Simulation summary

[MACE-MPA-0 (machine-learned potential)] frohbergite (FeTe₂): lowest Γ-point phonon frequency excluding acoustic modes (imaginary reported as negative) = 91.07 1/cm
[DFT (LDA)] Pt₅Ag (No. 123), biaxially strained by +0.8% in the (100) plane: volume = 15 Å^3/atom
[DFT-PBEsol] ordered ScTa₀.₅Nb₀.₅O₄ (No. 30), at p = 16 GPa: me* = 1.08 m_0
[DFT (LDA)] MnNbZn₆ (No. 123): magnetization M = 0.3 Bohr magnetons per atom
[DFT-r2SCAN] Cr₄AlN₃ (No. 194): electronic density of states near the Fermi level (within about 0.4 eV) = 0.428 states/eV per atom, near-EF spin polarization = 11.54 %, largest single-site spin moment (m_max) = 2.837 Bohr magnetons
[PET-OMAD-S (machine-learned potential)] CaMgSb₂ (No. 139): ΔEf = -0.7 eV atom⁻¹
[DFT-HSE06] BeZn₃TeS₃ (No. 44), Cm ordering, 42% unlike pairs (remark: doubtful: it includes the strain energy of another functional's geometry): energy relative to the R3m ordering = 10.28 meV per atom
[PBEsol+DMFT] LaCoPbN (No. 129): maximum long-time d-shell magnetic moment in the paramagnetic phase = 0.681 Bohr magnetons, largest instantaneous d-electron local moment = 1.499 Bohr magnetons, m*/m_band = 2.138
[DFT-HSE06] GdPt₃Ge (No. 99): C13 = 90.60 GPa, C33 = 217.2 GPa, C44 = 43.58 GPa, largest single-site spin moment (m_max) = 7.084 Bohr magnetons, νH = 0.311, aggregate compressional wave velocity VP = 3.830 km s⁻¹
[PBEsol+DMFT] Ti (R-3m): maximum long-time d-shell magnetic moment in the paramagnetic phase = 0.183 Bohr magnetons, largest instantaneous d-electron local moment = 1.684 Bohr magnetons, m*/m_band = 1.230
[DFT-PBEsol] Li₂ThBi₂ (No. 164), at p = 2 GPa: theoretical E_gap = 0.3 eV
[DFT-HSE06] MnFe₅GeGa (No. 38), uniaxial strain ∥ [010]: +1.5%, transverse dimensions constant: electronic density of states near the Fermi level (within about 0.2 eV) = 0.323 states/eV per atom, near-EF spin polarization = -18.00 %, largest single-site spin moment (m_max) = 4.018 Bohr magnetons
[DFT-PBEsol] Sc₅Fe₄Cu (No. 123): ΔEf = -0.1 eV atom⁻¹
[DFT-r2SCAN] Mo5Cr3 (P4/mmm): ΔEf = 0.2 eV atom⁻¹
[optB88-vdW] FeCoPI, 2D slab, biaxial strain ε∥ = +1%: electronic density of states near the Fermi level (within about 0.2 eV) = 0.788 states/eV per atom
[DFT-HSE06] KMnBiCl₆ (No. 149): theoretical E_gap = 4.6 eV